Simulation summary

SnS in P21/m, Se substituting for S, 1 in 16 by r2SCAN+rVV10 -> calculated widest DOS gap near the Fermi level E$_F$ 0.410 eV, calculated energy of the lowest unoccupied state relative to the highest occupied state 0.410 eV; vs expt.: undoped SnS (orthorhombic, Pnma): band gap 1.09 eV (300 K, direct)
W$_2$NiCuAl$_4$ in Pmmm, #47 by vdW-DF -> calculated energy gap 0.0 eV
Sc$_4$GaAl$_3$N$_8$ in Cm, #8 by DD-r2SCANH -> calculated widest DOS gap near the Fermi level E$_F$ 4.303 eV, calculated energy of the lowest unoccupied state relative to the highest occupied state 4.303 eV
V$_3$Sn$_5$Ge in C2, #5 by PET-OMat-S (machine-learned potential) -> ΔE$_f$ 0.1 eV/atom
TlGeI$_3$ in Pnma, #62, neutral Ge vacancy, 40-atom cell, from the pure elements by LDA -> formation enthalpy 1.8 eV
RbMgAgTe$_2$ (100) surface in I$\bar{4}$m2, #119, 13.4 Å film by HSE06 (remark: doubtful: the cells may differ in a second way, such as a distortion that only some of them made, so their differences needn't come from the stated change) -> E$_{surf}$ 0.3 J/m^2
Cd$_7$S$_2$Se$_3$Te$_2$ in Cm, #8, Bi on the Te site (site 1 of 2), 1 in 6 by LDA (remark: doubtful: it includes the strain energy of another functional's geometry) -> substitution energy E$_{sub}$ 1.6 eV
MgHgSe$_2$ in I$\bar{4}$2d, #122 by HSE12 -> calculated energy gap 1.9 eV
Na$_2$TiTeO$_6$ in R3, #146, neutral Te vacancy, 40-atom cell by DSH (remark: doubtful) -> calculated widest DOS gap near the Fermi level E$_F$ 4.103 eV
Mg$_6$Pd$_2$Zn in P$\bar{3}$m1, #164, Ag on the Mg site (next to 3 Mg, 3 Pd and 1 Zn), 1 in 24 by r2SCAN+SOC (remark: doubtful: it includes the strain energy of another functional's geometry) -> substitution energy E$_{sub}$ 0.0 eV
Y$_3$InO in Pm$\bar{3}$m, #221, Cd on the In site, 1 in 8 by r2SCAN -> substitution energy E$_{sub}$ 0.4 eV
hexagonal Ta$_2$N in P$\bar{3}$1m, #162, B on the N site (site 2 of 2), 1 in 9 by HSE06 -> substitution energy E$_{sub}$ 1.2 eV